Calculated properties

ZrTiPt6 [P4/mmm] | r2SCAN meta-GGA | ρλ figure of merit along the worst transport axis 58.1 ×10⁻¹⁶ Ω m²